With r2SCAN-D4/SMD//B3LYP-D4, we obtain for the aqueous Si(OH)3-OSiH3 + OH⁻ reaction (Si–O cleavage, SiO2 cluster model) (4 further explicit waters, etchant at 1 mol/L, associative path) (remark: this method missed its lab check) a Gibbs energy barrier at 25 °C (largest rise from the reactants or any minimum reached first) of 63.6 kJ/mol and a log10 of the Eyring rate per bond in s⁻¹ (25 °C, 1 mol/L of etchant) of 1.7.